| crystal | symmetry | system | theory | remark | top zone-centre optical mode [cm⁻¹] |
|---|---|---|---|---|---|
| Mo₂TiWO₈ | Cm, No. 8 | - | PET-OMat-S (machine-learned potential) | without LO-TO splitting | 834 |
| Au₂Li₂Mg₆Ba | Amm2, No. 38 | - | PET-OMAD-S (machine-learned potential) | without LO-TO splitting | 348 |
| Ga₄Mn₂Sc | I4/mmm, No. 139 | - | hybrid DFT (HSE06) | doubtful; without LO-TO splitting | 287 |
| Cr₂V₅Ti | I4/mmm, No. 139 | - | DFT (PBEsol) | without LO-TO splitting | 303 |
| PbGa₂Ir₄Sr₄Ge | I4mm, No. 107 | - | PET-OMAD-S (machine-learned potential) | without LO-TO splitting | 218 |
| CoFe3N4 | Pc | - | MACE-MPA-0 (machine-learned potential) | without LO-TO splitting | 337 |
| In₂Cd₄AsPN₈ | Pm, No. 6 | - | PET-OMat-S (machine-learned potential) | without LO-TO splitting | 843 |
| Be2Zn3S5 | R3m | - | PET-MAD-S 1.6+D3(BJ) (machine-learned potential) | without LO-TO splitting | 642 |
| Si₂H₂Cl₄ | P2₁/c, No. 14 | at 4 GPa | DFT (LDA) | without LO-TO splitting | 2227 |
| Pb₅S₃Se₂ | Immm, No. 71 | - | DFT (PBEsol) | without LO-TO splitting | 213 |
| Ba4Mg3Cu | P4/mmm | - | PET-OMAD-S (machine-learned potential) | without LO-TO splitting | 183 |
| Ge₄Sn₂STe₅ | P3m1, No. 156 | - | DFT (PBEsol) | without LO-TO splitting | 206 |
| Zn₃Nb₄ | P6/mmm, No. 191 | - | PET-OMat-S (machine-learned potential) | without LO-TO splitting | 296 |
| C₁₆H₆Cl₂N₄ | P2₁/c, No. 14 | at 1 GPa | rVV10 | without LO-TO splitting | 3128 |
| FeLuNO | P4/mmm, No. 123 | - | HSEsol | without LO-TO splitting | 565 |
| CdZn₂Se₃ | Cmc2₁, No. 36 | - | DFT (PBEsol) | without LO-TO splitting | 220 |
| YbNaCs₂I₆ | Fm3̄m, No. 225 | - | DFT (PBEsol) | without LO-TO splitting | 156 |
| BiIn₂As | P4̄m2, No. 115 | - | DFT (PBEsol) | without LO-TO splitting | 190 |
| PbZnTe2 | R3m | -2% biaxial strain in the (0001) plane | HSE06+D3 | without LO-TO splitting | 220 |
| Ag₂Te₃ | Fdd2, No. 43 | - | DFT (r2SCAN) | without LO-TO splitting | 166 |
| Cu₃AgMo₂Ta₂ | P4mm, No. 99 | - | PET-OMat-S (machine-learned potential) | without LO-TO splitting | 227 |
| Au₃Pd₄Ta₂ | C2/m, No. 12 | - | PET-OMat-S (machine-learned potential) | without LO-TO splitting | 186 |
| Zn₂Hg₃Te₅ | R3̄m, No. 166 | - | PET-OMAD-S (machine-learned potential) | without LO-TO splitting | 121 |
| VKCl₆ | F4̄3m, No. 216 | - | SevenNet-0 (machine-learned potential) | without LO-TO splitting | 330 |